Computed values

| Crystal | Symmetry | Case | Method | Remark | Result |
|---|---|---|---|---|---|
| rutile SnO2 | - | Ga at the Sn position (Ga_Sn), +1 charge state, excluding phonon scattering by free carriers, isotropic average | HSE06 (partly with r2SCAN force constants) + T-matrix and Boltzmann transport | the same calculation in r2SCAN missed its lab check on dopants that give free carriers; the defect's scattering is probably a little low | lattice thermal conductivity at room temperature for a defect concentration of 1 × 10¹⁷ cm⁻³ 47.7 W/m-K; lattice thermal conductivity κL (300 K, 1e18 defects/cm³) 47.4 W/m-K; lattice thermal conductivity (LTC) with 1 × 10^19 defects/cm^3 at room temperature 44.8 W/m-K; phononic thermal conductivity at room temperature with 1 × 10²⁰ defects per cubic centimeter 31.9 W/m-K; phonon thermal conductivity at room temperature and a defect density of 1 × 10²¹ cm⁻³ 13.7 W/m-K |
| 3C-SiC | - | Ca at the C position (Ca_C), defect charge +2, Ca in a relaxed off-site position, scattering by free carriers excluded, 1e20 defects per cm³ | PBEsol (partly with r2SCAN force constants) + T-matrix and Boltzmann transport | the same calculation in r2SCAN missed its lab check on dopants that give free carriers; may not be converged in the phonon mesh; from a small supercell, whose images affect the defect strongly | lattice thermal conductivity κL at room temperature in the mass-only approximation for defect scattering 322 W/m-K |
| ZnInGaO4 | #160 | Sr at the In position (Sr_In), ordered structure, charge state -1, phonon-carrier scattering neglected, defect concentration 1×10²⁰ cm⁻³, directionally averaged | r2SCAN + T-matrix and Boltzmann transport | this method missed its lab check on dopants that give free carriers; the defect's scattering is probably a little low; the real, disordered material conducts heat much less well | phonon thermal conductivity at room temperature with defect-induced force-constant changes but no mass difference 21.9 W/m-K |
| wurtzite GaN | - | Bi at the Ga position (Bi_Ga), charge state +2, free-carrier scattering neglected, defect concentration 1 × 10²⁰ cm⁻³, directionally averaged | r2SCAN + T-matrix and Boltzmann transport | this method missed its lab check on dopants that give free carriers | lattice thermal conductivity κL at room temperature in the mass-only approximation for defect scattering 105 W/m-K |
| zinc-blende InP | F-43m | Cl on P's site, neutral, Cl relaxed off the site, like an interstitial beside a vacancy, 1e20 defects/cm³ | HSE06 (partly with r2SCAN force constants) + T-matrix and Boltzmann transport | the same calculation in r2SCAN missed its lab check; rough, as an atom is too loosely held to be harmonic | lattice thermal conductivity κL at room temperature in the mass-only approximation for defect scattering 71.4 W/m-K; phonon thermal conductivity at room temperature with defect-induced force-constant changes but no mass difference 14.1 W/m-K |
| zinc-blende BP | F-43m | W on B's site, neutral, 1 unpaired electron, 1e20 defects/cm³ | r2SCAN + T-matrix and Boltzmann transport | this method missed its lab check; leaves out scattering by the defect's spin or reorientation; rough, as its electronic state depends on the k-points; the force constants are rough; sensitive to a small gap between the defect's levels | lattice thermal conductivity κL at room temperature in the mass-only approximation for defect scattering 123 W/m-K; phonon thermal conductivity at room temperature with defect-induced force-constant changes but no mass difference 178 W/m-K |
| wurtzite AlN | #186 | interstitial Cr (Cr_i), orientation-averaged, defect charge +3, spin moment 3 μB, concentration 1·10²⁰ cm⁻³, neglecting scattering by free electrons and holes | HSE06 (partly with r2SCAN force constants) + T-matrix and Boltzmann transport | the same calculation in r2SCAN missed its lab check on dopants that give free carriers; the defect's scattering is probably a little low; leaves out scattering by the defect's spin or reorientation | κ_lat at room temperature with defect-induced IFC changes alone (defect mass set to zero) 167 W/m-K |
| bixbyite In2O3 | - | Ir at the In position (Ir_In), In site with S6 point symmetry, q = +1, N_unpaired = 1, no scattering by free carriers | r2SCAN + T-matrix and Boltzmann transport | this method missed its lab check on dopants that give free carriers; the defect's scattering is probably a little low; leaves out scattering by the defect's spin or reorientation | lattice thermal conductivity at room temperature for a defect concentration of 1 × 10¹⁷ cm⁻³ 13.4 W/m-K; lattice thermal conductivity κL (300 K, 1e18 defects/cm³) 13.4 W/m-K; lattice thermal conductivity (LTC) with 1 × 10^19 defects/cm^3 at room temperature 13.3 W/m-K; phononic thermal conductivity at room temperature with 1 × 10²⁰ defects per cubic centimeter 12.7 W/m-K; phonon thermal conductivity at room temperature and a defect density of 1 × 10²¹ cm⁻³ 9.34 W/m-K |